RPBE ΔSCF on r²SCAN+rVV10 geometries run on Ru(0001), with a full layer of H in fcc hollows, N atom (in C11H24N3Zr, which has no bond to the surface; bonded to H, 2 C and Zr) of reacted ZrCp(NMe2)3 (turned into C11H24N3Zr (with H from the slab, with no bond to the surface)), coverage 0.99 per nm² (remark: not checked against measurements; other products may be lower; the hole is probably overscreened in this small cell; a charge-transfer final state, so the main line may lie higher) finished: core-level N 1s binding-energy shift (relative to N bonded to 2 C and Zr in gaseous ZrCp(NMe2)3, a mean over 3 such atoms, after adding the adsorbate-free surface's work function) = 2.75 eV
r2SCAN run on Co substituted on the Sc site at the Al3Sc (L1₂) Σ3 (112)[1-10] symmetric tilt boundary, areal solute density 1.22 atoms/nm² finished: closest Co-Al approach = 2.42 Å, Δδn (normal expansion, relative to clean GB) = -0.17 Å
r²SCAN+rVV10//rev-vdW-DF2 run on dissociation of adsorbed AlCl3 into adsorbed AlCl2 and Cl on Al/Co-terminated CoAl(110) with 14.3 preadsorbed Al atoms per nm², slab cell with a surface area of 0.91 nm² (remark: the same calculation in rev-vdW-DF2 missed its lab check on clean surfaces' barriers; the slab's lower magnetic state isn't used; the clean surface's value is doubtful) finished: transition-state destabilization relative to the clean surface, both energies referenced to the gas (positive = less stable) = -0.28 eV
r²SCAN+rVV10 run on a-Nb2O5, reaction Nb-O + CH3OH → Nb-OCH3 + H-O of one molecule with one Nb-O bond, single representative site in the absence of the molecule, bond length 2.05 Å, bond angle 110° at O, nearest neighbors 7 O for the attacked Nb and 2 Nb for the leaving O (remark: a learned potential made the glass) finished: net Bader charge of the niobium atom under attack = 2.85 e, Bader charge on the leaving O atom = -1.05 e
r²SCAN+rVV10 run on Si(100)-(2×1), with one H on each dimer atom, band of the antisymmetric deformation of CH3 bonded to O (mixed with the antisymmetric deformation of CH3 bonded to C; umbrella of CH3 bonded to O; 2 modes per cell) at the reacting site after the step Si-H* + Hf(MeCp)2Me(OMe) → Si-Hf(MeCp)2(OMe)* + CH4, 1.2 nm² cell (remark: not checked against measurements; the product may have lower forms) finished: per-cell infrared absorption intensity for light polarized normal to the surface = 0.6 km/mol
HISS run on O vacancy with added Cl near the interface of amorphous SiO2 on β-Ga2O3(-201), site 1.0 Å deep in the β-Ga2O3 layer from interface 1 (remark: one site in one model; shallow levels aren't counted) finished: thermodynamically stable charge state with Fermi level at the valence band edge of β-Ga2O3 = 1 e, equilibrium charge state for EF at EC of β-Ga2O3 = -1 e
r²SCAN+rVV10 run on Mg3CdTe4 (P-43m), Cr on Mg's site, an ordered alloy finished: Cr local moment for q = 0 (PAW sphere) = 3.44 μ_B, Cr local moment for q = -1 (PAW sphere) = 3.78 μ_B
harmonic transition-state theory on rev-vdW-DF2 run on SiCl3CH3(ads) → SiCl2CH3(ads) + Cl(ads) on Si-terminated Mo5Si3(110) (remark: this method missed its lab check on barriers) finished: log10 of the forward rate coefficient in s⁻¹ at 200 °C = 5.9, log10 of the forward rate coefficient in s⁻¹ at 300 °C = 6.9, log10 of the forward rate coefficient in s⁻¹ at 400 °C = 7.7, log10 kb (s⁻¹ per site, unit coverages) at 300 °C = -4.1, log10 of the probability of reaction per surface impingement from the gas at 300 °C = -5.9
r2SCAN run on zinc-blende GaSb (F-43m), W on Ga's site, charge +1, 2 unpaired electrons finished: W off-site displacement Δr = 0.00 Å
r²SCAN with semicore states run on amorphous InGaZnO_x (In/Ga/Zn molar ratio 2/3/1), O atom (bonded to 2 In and 1 Ga at 1.83 to 2.09 Å), defect-free, melt-quenched sample 5 (remark: such values missed their lab check; a learned potential made the glass) finished: C_Q(¹⁷O) = 5.37 MHz
HSE06 run on regular Si-Si bond with added 2 H near the interface of SiO2 on relaxed Si0.5Ge0.5(001), z = 0.7 Å into Si0.5Ge0.5, with z = 0 at interface 2 (remark: one site in one model; not checked against measurements) finished: E_pass (vs. H2 molecules, EF at Si0.5Ge0.5 midgap, exothermic if negative) = -0.01 eV
PBEsol run on cubic Al (Fm-3m), randomly distributed substitutional Ni on Al sites, 12.0 for every 100 atomic sites of the perfect crystal finished: minimum Ni–Ni nearest-neighbor distance = 2.78 Å, minimum interatomic distance r_min for Ni-Al pairs = 2.44 Å, minimum Al–Al nearest-neighbor distance = 2.57 Å
transition-state theory on r²SCAN+rVV10 run on adsorbate-free Si0.5Ge0.5(100)-p(2×2) (buckled dimers), etch step SF6(g) → 2 F (each on 1 Si) + SF4 (on 1 Ge), where the SF4 is held only through its F, with no bond from its S to the surface (SF6 breaking its S-F bond), A_cell = 1.22 nm² (remark: not checked against measurements; one random arrangement of the alloy) finished: log10 of the reaction rate per free site in s⁻¹ from the gas phase at 1 Torr and 25 °C = 0.2, log10 of the reaction rate per free site in s⁻¹ from the gas phase at 1 Torr and 250 °C = 1.4, log10 of the reaction rate per free site in s⁻¹ from the gas phase at 1 Torr and 600 °C = 2.4, log10 k (k in s⁻¹, reaction from the adsorbed state, 25 °C) = 6.5, log10 k (k in s⁻¹, reaction from the adsorbed state, 250 °C) = 9.3, log10 k (k in s⁻¹, reaction from the adsorbed state, 600 °C) = 10.8
LDA on r²SCAN+rVV10 geometries run on Sn in place of Zn at the 180° domain wall on (21-30) in wurtzite ZnO, an IDB* with a kink every 2½ cells, whose step moves those kinks, charge +2, one defect per 89 Å² of wall (remark: not checked against measurements) finished: clean-wall barrier for an equal wall area = 0.524 eV
HISS run on oxygen vacancy (V_O) in the vicinity of the Al2O3/Si(001) interface, 0.5 Å into the amorphous Al2O3 from interface 2, the lower (001) face of Si against Al2O3, total charge +1, reaction: H in the O vacancy → the vacancy + H on a nearby anion (remark: one path at one site in one model; the products have a lower arrangement; not checked against measurements) finished: back-reaction barrier, Eb,rev = 1.88 eV, reaction energy = -0.17 eV
RPBE//r²SCAN+rVV10 run on a-Al2O3 with a surface fluorine concentration of 7.2 at./nm², etch step HF(g) → F (on 1 Al) + H (on 1 O), with the surface's O-Al and O-Al parted (HF splitting its H-F bond, starting over Al and O), A_cell = 1.11 nm² (remark: not checked against measurements; one patch of a glass that a learned potential made; the surface is metastable, as it has a lower form) finished: activation barrier relative to the adsorbed reactants = 0.49 eV, TS energy relative to isolated reactants = -0.13 eV, back-reaction barrier = 1.14 eV